In the lab, GaCuSe2 (I-42d) shows a density of 5.57 g/cm³ (chalcopyrite, X-ray density, X-ray diffraction) and a cohesive energy of 3.456 eV per atom (heat of atomization). chalcopyrite GaCuSe2 (space group I-42d) was studied in DFT-r2SCAN, where its crystal density equals 5.55 g/cc and its cohesive energy equals 3.52 eV per atom.

In the lab, Cu2GeTe3 (diamond type) shows a density of 6.11 g/cm³ (calculated from lattice constant, X-ray). Within DFT-r2SCAN, Cu2GeTe3 (space group Imm2) is found to have a crystal density of 6.01 g/cc, an energy above the lowest-energy combination of other phases of 12 meV atom⁻¹, a cohesive energy of 3.20 eV per atom and a DOS(EF) of 0.16 per eV per atom.